## substitutional carbon (C_O) with additional hydrogen near the a-Al$_{2}$O$_{3}$/a-InGaZnO$_{4}$ heterointerface, depth in a-InGaZnO$_{4}$ = 2.8 Å, relative to interface 1
r²SCAN results
remark: one site in one model; the passivant doesn't stay bonded at the defect; its depth differs with its charge; this method missed its lab check
O-H bond length, charge state +7: 0.989 angstrom
O-H stretch harmonic vibrational frequency in the +7 charge state: 3281 cm⁻¹
anharmonic O-H stretch LVM frequency, charge state +7: 2955 cm⁻¹
harmonic O-D stretch wavenumber at charge state +7: 2389 cm⁻¹
anharmonic O–D stretching-mode wavenumber (q = +7): 2219 cm⁻¹